* rhombohedral BaCu3S3 (R-3, No. 148), Cl-for-S substitution (Cl_S), 1 in 12: optB88-vdW (remark: doubtful: it includes the strain energy of another functional's geometry) substitution energy -1.0 eV
* Co3Zn (R-3m): HSE06 DOS within ~0.2 eV of E_F 0.364 states/eV per atom, spin polarisation in the vicinity of the Fermi level -41.76 %, largest on-site spin moment 2.016 Bohr magnetons
* monoclinic ScIn2Al3N6 (Cm, No. 8), Ge-for-Al substitution (Ge_Al) (site 2 of 3), 1 in 9: PET-OMat-S (machine-learned potential) substitution energy 2.5 eV
* triclinic Sc4Hf3Zr3Co4 (P-1, No. 2): LDA (remark: doubtful: it includes the strain energy of another functional's geometry) ΔE_f -0.3 eV/atom
* HfSn2GeO8 (Immm), neutral O vacancy (next to 1 Ge, 1 Hf and 1 Sn), 24-atom cell, from the pure elements: SCAN (remark: doubtful: it includes the strain energy of another functional's geometry) energy of formation 4.5 eV
* tetragonal BaAg2Sb2 (P4/nmm, No. 129), (110) surface plane, 7.2 Å film: optB88-vdW (remark: doubtful: it includes the strain energy of another functional's geometry) specific surface energy 0.6 J/m^2
* tetragonal Ti2Ru4Ni2Al3Si (I4mm, No. 107): PBEsol average volume per atom 13 Å³/atom
* cubic V3Ga2N (P4132, No. 213), F-for-N substitution (F_N), 1 in 4: PBEsol DOS within ~0.4 eV of E_F 0.714 states/eV per atom